Simulation summary

r²SCAN+rVV10 gives C$_{4}$H$_{4}$Br$_{2}$CuN$_{8}$O$_{6}$ in P2$_{1}$/c a C$_{46}$ of -3.4 GPa. r²SCAN+rVV10 predicts that C$_{5}$H$_{11}$NO$_{5}$S in P$\bar{1}$ has a C$_{44}$ of 3.9 GPa, a C$_{55}$ of 3.5 GPa, a C$_{66}$ of 7.2 GPa, a C$_{14}$ of 1.7 GPa, a C$_{15}$ of -0.9 GPa and a C$_{16}$ of 1.4 GPa. r2SCAN predicts that MnNi4Ge in C2/m has a C$_{11}$ of 279 GPa, a C$_{12}$ of 172 GPa, a C$_{13}$ of 110 GPa, a C$_{22}$ of 248 GPa, a C$_{23}$ of 157 GPa and a C$_{33}$ of 284 GPa. r²SCAN+rVV10 predicts that In$_{2}$Te$_{2}$S in Imm2 has a C$_{44}$ of 15.6 GPa, a C$_{55}$ of 19.4 GPa and a C$_{66}$ of 7.2 GPa. r2SCAN predicts that SrCa2Si3O9 in P-1 has a C$_{24}$ of 9.0 GPa, a C$_{25}$ of -3.0 GPa, a C$_{26}$ of -8.3 GPa, a C$_{34}$ of 12.3 GPa, a C$_{35}$ of 2.2 GPa and a C$_{36}$ of -1.9 GPa. r2SCAN predicts that Hf$_{3}$Pt$_{4}$Bi$_{2}$Sb$_{2}$ in I$\bar{4}$2m has a C$_{11}$ of 175 GPa, a C$_{12}$ of 95.6 GPa, a C$_{13}$ of 92.7 GPa, a C$_{33}$ of 170 GPa, a C$_{44}$ of 52.9 GPa and a C$_{66}$ of 62.5 GPa. r2SCAN gives Cu3Au2 in C2/m a C$_{44}$ of 51.0 GPa, a C$_{55}$ of 35.3 GPa, a C$_{66}$ of 60.5 GPa, a C$_{15}$ of 15.9 GPa, a C$_{25}$ of -3.3 GPa and a C$_{35}$ of -7.6 GPa. r2SCAN predicts that YGeSb in Cmcm has a C$_{11}$ of 142 GPa, a C$_{12}$ of 36.4 GPa, a C$_{13}$ of 60.5 GPa, a C$_{22}$ of 113 GPa, a C$_{23}$ of 38.3 GPa and a C$_{33}$ of 144 GPa. r2SCAN predicts that SrSnO$_{3}$ in C2/c (remark: elastically unstable) has a C$_{11}$ of 164 GPa, a C$_{12}$ of 95.2 GPa, a C$_{13}$ of 58.0 GPa, a C$_{22}$ of 154 GPa, a C$_{23}$ of 98.6 GPa and a C$_{33}$ of 187 GPa. r²SCAN+rVV10 gives C$_{8}$H$_{8}$Br$_{2}$N$_{2}$O$_{3}$ in Cc a C$_{44}$ of 6.9 GPa, a C$_{55}$ of 6.2 GPa, a C$_{66}$ of 6.8 GPa, a C$_{15}$ of -2.7 GPa, a C$_{25}$ of 1.8 GPa and a C$_{35}$ of -1.0 GPa. r2SCAN predicts that CaMg$_{4}$Ir in Pmma has a C$_{11}$ of 61.8 GPa, a C$_{12}$ of 34.7 GPa, a C$_{13}$ of 30.8 GPa, a C$_{22}$ of 81.2 GPa, a C$_{23}$ of 31.1 GPa and a C$_{33}$ of 71.2 GPa. r2SCAN predicts that Mn$_{14}$FeCo in P4/mmm has a C$_{11}$ of 169 GPa, a C$_{12}$ of -22.0 GPa, a C$_{13}$ of 60.6 GPa, a C$_{33}$ of 118 GPa, a C$_{44}$ of 93.4 GPa and a C$_{66}$ of 32.6 GPa.